{"formula": "CaPb₄S₅", "sg": "Immm", "xc": "LAK", "electron band mass [m_e]": 0.32}